Task: estimate the Boltzmann equation in r2SCAN+U, with Si's mass set to 72.6 result for O4SiV2 in Fd-3m, #227 (temperature: 300, mass of: Si, mass: 72.6) (remark: without scattering by spins).
Answer: lattice thermal conductivity along b at 300 K by the Boltzmann equation in r2SCAN+U, with one element's mass changed 35.58 W/(m K) and lattice thermal conductivity along c at 300 K by the Boltzmann equation in r2SCAN+U, with one element's mass changed 35.58 W/(m K)

Q: What does Boltzmann equation in r2SCAN+U, with O's mass set to 32 give for NiO2Pd in Pmmm, #47 (temperature: 300, mass of: O, mass: 32.0) (remark: without scattering by electrons)?
A: The lattice thermal conductivity along b at 300 K by the Boltzmann equation in r2SCAN+U, with one element's mass changed is 60.15 W/(m K) and the lattice thermal conductivity along c at 300 K by the Boltzmann equation in r2SCAN+U, with one element's mass changed is 57.78 W/(m K).